Calculated properties

* monoclinic TaTi3Cu6Ga2 in #8: PET-OMat-S (machine-learned potential) bulk modulus 125 GPa
* Sr2Ga3 in Cmcm: DFT (PBEsol) bulk modulus 39 GPa
* monoclinic ordered In2S1.5Se1.5 in #5: DFT (PBEsol) bulk modulus 71 GPa
* hexagonal Zr6CoIn2 in #189: HSE06 hybrid DFT bulk modulus 107 GPa
* monoclinic Y4AlS6 in #5: PET-MAD-S 1.6 (machine-learned potential) bulk modulus 52 GPa
* CsRbH2Br4 in I422: r2SCAN meta-GGA bulk modulus 12 GPa
* trigonal Ba5Sr2Au2 in #164: MACE-MPA-0 (machine-learned potential) bulk modulus 10 GPa
* monoclinic Hg4Zn3Cd3S6Te4 in #8: SevenNet-0 (machine-learned potential) bulk modulus 44 GPa
* SrBiO3 in R-3: MACE-MPA-0 (machine-learned potential) bulk modulus 102 GPa
* monoclinic Hf2PtSe4Te2 in #8: PET-OMat-S+D3(BJ) (machine-learned potential) (remark: doubtful: the cell is unstable against strain in DFT) bulk modulus 34 GPa
* AgInTe2 in I-42d: DFT-LDA bulk modulus 53 GPa [measured: bulk modulus 29.6 GPa (chalcopyrite)]
* Sr2Cu2Zn in Immm: PET-OMat-S (machine-learned potential) bulk modulus 30 GPa
* Mn2Fe3Pd in C2/m: DFT (PBEsol) (remark: doubtful) bulk modulus 177 GPa
* SnGeC4Si2 in I-4: r2SCAN meta-GGA bulk modulus 192 GPa
* trigonal LaPuBr6 in #147: PET-OMat-S (machine-learned potential) bulk modulus 26 GPa
* tetragonal LaCoBN in #129: DFT (PBEsol) bulk modulus 178 GPa